At the PBEsol level, Ta_i diffusion in α-GaN (path: the lowest for long-range travel within one plane, charge +2) (remark: a rival form or path lies close; the supercell may bias an open shell's anisotropy; not checked against measurements) shows a dE_m/dε for in-plane biaxial strain, (001) plane (ε > 0 in tension) of -97 meV/%, a lowest (signed) strain coefficient of the migration energy among orientations, under uniaxial tension along [100] of -89 meV/% and a largest (most positive) strain coefficient of the migration energy among orientations, under uniaxial tension along [100] of 63 meV/%.

At the PBEsol level, V_Si-mediated P_Si diffusion in 4H-SiC (P63mc) (path: the lowest for long-range travel within one plane, charge -2) (remark: a rival form or path lies close; the supercell may bias an open shell's anisotropy; not checked against measurements) shows a dE_m/dε for in-plane biaxial strain, (001) plane (ε > 0 in tension) of 56 meV/%, a lowest (signed) strain coefficient of the migration energy among orientations, under uniaxial tension along [100] of -45 meV/% and a largest (most positive) strain coefficient of the migration energy among orientations, under uniaxial tension along [100] of 147 meV/%.